Calculated properties

With optB88-vdW//rev-vdW-DF2, we obtain for COOH adsorbed on Ru(10-15) (remark: the same calculation in rev-vdW-DF2 missed its lab check) a formation energy relative to H<sub>2</sub>O(g), CH<sub>4</sub>(g) and H<sub>2</sub>(g) of 0.69 eV.
With rev-vdW-DF2, we obtain for CF<sub>3</sub> on the (111) surface of rhodium precovered with 4.0 CO species per nm² (slab area 1.01 × 10⁻¹⁴ cm² per cell) (remark: this method missed its lab check on clean surfaces) a formation energy relative to HF(g), CH<sub>4</sub>(g) and H<sub>2</sub>(g) of 2.20 eV and an adsorption energy difference from the bare surface (positive if weaker) of 0.10 eV.